Computed values

crystal; system; functional; remark; result
α-cristobalite SiO2(101) surface with 4.9 single silanol groups per nm²; "O atom (in C4H12NO3Si; bonded to 2 O; accepting an H bond from O) of the adsorbed product of the step O-SiH2(NEt2)* + O3 → O-SiH2(NEtCHMe-OOOH)* (earlier: SiH2(NEt2)2 binds at O-H and loses NEt2 as HNEt2), θ = 0.61 nm⁻²"; PBEsol ΔSCF on r²SCAN+rVV10 geometries; "its lab check passed, but had no case like this; the product may have lower forms; less sure, as electrons probably drifted into a level that the hole pulls down"; "core-level O 1s binding energy (from the vacuum level of the adsorbate-free surface, calibrated to one measured line) 540.65 eV; core-level O 1s binding-energy shift (relative to the substrate's own line) 2.71 eV"
HfO2(-111) (monoclinic, hydroxylated, 2.3 terminal OH nm⁻² + 2.3 bridging OH nm⁻²); "surface O atom (bonded to 2 Hf, and to C of the adsorbate; 0.9 Å below the adsorbate-free surface's top heavy atom) beside intact adsorbed CF2, θ = 0.76 nm⁻²"; PBEsol ΔSCF on r²SCAN+rVV10 geometries; "its lab check passed, but had no case like this; at best metastable, as a reacted form is lower; a bond of the surface opens"; "core-level O 1s binding energy (from the vacuum level of the adsorbate-free surface, calibrated to one measured line) 536.96 eV; core-level O 1s binding-energy shift (relative to the substrate's own line) 1.61 eV"
clean m-ZrO2(-111); O atom (bonded to O, and to 2 Zr of the surface) of intact adsorbed O3, θ = 0.75 nm⁻²; HSE06 ΔSCF on r²SCAN+rVV10 geometries; "its lab check passed, but had no case like this; less sure, as electrons probably drifted into a level that the hole pulls down"; "core-level O 1s binding energy (from the vacuum level of the adsorbate-free surface, calibrated to one measured line) 537.12 eV; core-level O 1s binding-energy shift (relative to the substrate's own line) 1.94 eV"
hydroxylated wurtzite ZnO(0001) (5.6 bridging OH/nm²); "O atom (in OH; bonded to H, and to 3 Zn of the surface) of reacted HCOOH (split into OH (on Zn) and CHO (on O and Zn)), θ = 0.92 nm⁻²"; r²SCAN ΔSCF on r²SCAN+rVV10 geometries; "the slab has an unscreened polarization field; the slab's own field lowers the top's lines by roughly 0.2 eV against the substrate's; other products may be lower"; "core-level O 1s binding energy (from the vacuum level of the adsorbate-free surface, calibrated to one measured line) 534.51 eV; core-level O 1s binding-energy shift (relative to the substrate's own line) 1.23 eV; initial-state part of the O 1s shift (relative to the substrate's own line) 0.15 eV"
clean amorphous Al2O3 surface; "surface O atom (bonded to 2 Al, and to In of the adsorbate; 0.2 Å below the adsorbate-free surface's top heavy atom) beside reacted InMe3 (split into C2H6In (on O) and CH3 (on Al)), θ = 0.90 nm⁻²"; PBEsol ΔSCF on r²SCAN+rVV10 geometries; "its lab check passed, but had no case like this; one small patch, and a learned potential made the glass; other products may be lower"; "core-level O 1s binding energy (from the vacuum level of the adsorbate-free surface, calibrated to one measured line) 536.53 eV; core-level O 1s binding-energy shift (relative to the substrate's own line) -0.36 eV"
hydroxylated hexagonal La2O3(0001) surface at a coverage of 10.0 OH nm⁻²; "surface O atom (bonded to H and 2 La, and to Zr of the adsorbate; level with the adsorbate-free surface's top heavy atom) beside the adsorbed product of the step O-Zr(NMe2)3* + H2O → O-Zr(NMe2)2(OH)* + HNMe2 (earlier: Zr(NMe2)4 binds at O-H and loses NMe2 as HNMe2), θ = 0.83 nm⁻²"; PBEsol ΔSCF on r²SCAN+rVV10 geometries; "its lab check passed, but had no case like this; one of several forms of this termination; the surface is metastable, as it has a lower form; the product may have lower forms; a little less sure, as it converged slowly"; core-level O 1s binding energy (from the vacuum level of the adsorbate-free surface, calibrated to one measured line) 534.71 eV
hydroxylated rutile SnO2(110), with 4.7 terminal OH and 4.7 bridging OH per nm²; "surface O atom (bonded to 2 Sn, and to Zn of the adsorbate; 0.7 Å below the adsorbate-free surface's top heavy atom; one of 2 alike) beside the adsorbed product of the step O-H* + O-ZnEt* → (O)2Zn* + C2H6 (earlier: ZnEt2 binds at O-H and loses Et as C2H6), coverage 0.78 per nm²"; r²SCAN ΔSCF on r²SCAN+rVV10 geometries; "its lab check passed, but had no case like this; the product may have lower forms"; "core-level O 1s binding energy (from the vacuum level of the adsorbate-free surface, calibrated to one measured line) 535.44 eV; core-level O 1s binding-energy shift (relative to the substrate's own line) -0.56 eV; initial-state part of the O 1s shift (relative to the substrate's own line) -0.59 eV; final-state (screening) part of the O 1s shift (relative to the substrate's own line) 0.03 eV"